Calculated properties

Within r2SCAN+rVV10, a C dangling bond (backed by three Si) near the interface of SiO2 on the polar faces of 4H-SiC (0.8 Å into the 4H-SiC from interface 2, the C face, (000-1), of 4H-SiC against SiO2, total charge 0, reaction: C• + H2S → C-SH + H) (remark: one path at one site in one model; the bonds that change differ from those named; not checked against measurements) is found to have an energy of the initial state relative to the neutral dangling bond alone and H2S in the gas of -0.09 eV and an energy of the transition state relative to the neutral dangling bond alone and H2S in the gas of 2.17 eV.

a Si dangling bond (backed by two N and one O) near the interface of Si4O5N2 on Si(001) (1.9 Å into the amorphous Si4O5N2 from interface 1, total charge 0, reaction: Si• + H2S → Si-SH + H) was studied in HISS (remark: one path at one site in one model; not checked against measurements), where its energy of the initial state relative to the neutral dangling bond alone and H2S in the gas equals 0.04 eV, its energy of the transition state relative to the neutral dangling bond alone and H2S in the gas equals 0.71 eV and its energy of the final state relative to the neutral dangling bond alone and H2S in the gas equals 0.62 eV.